| Formula | System | Method | Remark | ΔH(298 K) relative to separated reactants [kJ/mol] |
|---|---|---|---|---|
| precursor complex for gas-phase protolysis, MoOCl₄ + CH₃C(O)OH → MoO(CH₃C(O)O)Cl₃ + HCl | spin multiplicity 1 | r2SCAN-D4//ωB97X-D3(BJ) | not checked against measurements | -70.0 |
| reactant complex of the gas-phase abstraction Rh(EtCp)(CO)2 + H → Rh(cyclo[C(CHCH3)CHCHCHCH])(CO)2 + H2 | calculated as a doublet | ωB97M-V//ωB97X-D3(BJ) | not checked against measurements | -107.5 |
| an intermediate of the gas-phase ligand exchange Ir(hfac)(CO)2 + BH3 → IrH(CO)2 + BH2OC(CF3)(CHC(CF3)(O)) | singlet, with both the old and the new bonds; hfac: hexafluoroacetylacetonate | ωB97M-V//ωB97X-D3(BJ) | not checked against measurements | -52.8 |
| W(NH₂)₂F₄···NH₃ precursor complex on the gas-phase protolysis pathway to W(NH₂)₃F₃ + HF | spin multiplicity 1 | ωB97M-V//ωB97X-D3(BJ) | not checked against measurements | -58.6 |
| intermediate of the gas-phase silylation Ir(Me-amd)(CO)2 + Si2H6 → Ir(SiH3)(CO)2 + SiH3N(C(CH3)(NCH3))(CH3) | singlet, whose only reacting bonds are the old Ir-N and the new Ir-Si; Me-amd: N,N'-dimethylacetamidinate | PBE0-D3(BJ)//ωB97X-D3(BJ) | not checked against measurements | -98.6 |
| W(NH₂)₂Br₃···NH₃ precursor complex on the gas-phase protolysis pathway to W(NH₂)₃Br₂ + HBr | calculated as a doublet | r2SCAN-D4//ωB97X-D3(BJ) | not checked against measurements; strong spin-orbit coupling is left out | -93.1 |
| reactant complex of the gas-phase oxygen transfer Ir(hfac)(CO) + N2O → IrO(hfac)(CO) + N2 | singlet; hfac: hexafluoroacetylacetonate | ωB97M-V//ωB97X-D3(BJ) | not checked against measurements; strong spin-orbit coupling is left out | -133.3 |
| W(CH₃)₄Cl₂···Al(CH₃)₂Cl product complex formed by gas-phase ligand exchange between W(CH₃)₃Cl₃ and Al(CH₃)₃ | spin multiplicity 1 | PBE0-D3(BJ)//ωB97X-D3(BJ) | not checked against measurements | -129.1 |
| the reactant complex of the gas-phase ligand exchange Sc(C2H5)Br2 + Zn(C2H5)2 → Sc(C2H5)2Br + Zn(C2H5)Br | singlet | PW6B95-D3(BJ)//ωB97X-D3(BJ) | not checked against measurements | -133.1 |
| the reactant complex of the gas-phase ligand exchange HfH3(CH3O) + AlH3 → HfH4 + AlH2(CH3O) | singlet | r2SCAN-D4//ωB97X-D3(BJ) | not checked against measurements | -177.2 |
| the reactant complex of the gas-phase protolysis InCl3 + CH3C(O)OH → In(CH3C(O)O)Cl2 + HCl | singlet | PBE0-D3(BJ)//ωB97X-D3(BJ) | not checked against measurements | -107.1 |
| entrance-channel complex of the gas-phase Al(CH₃)₂Cl + SiCl(CH₃)₃ → Al(CH₃)Cl₂ + Si(CH₃)₄ exchange reaction | spin multiplicity 1 | PBE0-D3(BJ)//ωB97X-D3(BJ) | not checked against measurements | -49.3 |
| reactant complex of the gas-phase protolysis Ru(acac)2(CO)2 + N2H4 → Ru(NH2NH)(acac)(CO)2 + Hacac | singlet; Hacac: acetylacetone (enol), acac: acetylacetonate | r2SCAN-D4//ωB97X-D3(BJ) | not checked against measurements | -33.8 |
| post-reactive complex in the gas-phase abstraction reaction of MoO₂F₂ with SiCl₃ to give MoO₂F and SiCl₃F | calculated as a doublet | PBE0-D3(BJ)//ωB97X-D3(BJ) | not checked against measurements | -94.6 |
| the product complex of the gas-phase ligand exchange MoO2Br2 + GeH4 → MoH(O)2Br + GeH3Br | singlet | PW6B95-D3(BJ)//ωB97X-D3(BJ) | not checked against measurements | 42.4 |
| intermediate of the gas-phase oxidative addition Ir(C2H4)(acac) + CH4 → IrH(C2H4)(acac)(CH3) | singlet, with both the old and the new bonds; acac: acetylacetonate | PBE0-D3(BJ)//ωB97X-D3(BJ) | not checked against measurements | -77.7 |